Simulation summary

Calculations on the reaction Ru(MeCp)2* → Ru(MeCp)* + (MeCp)* on Ru(0001) precovered with 7.5 CO per nm² (A = 1.59 nm²) with optB88-vdW//rev-vdW-DF2 (remark: the same calculation in rev-vdW-DF2 missed its lab check on clean surfaces' barriers; the clean surface was searched harder than the layer; the clean surface's value is doubtful) yield a change in transition-state energy from the clean surface, with both energies relative to the gas of -0.21 eV.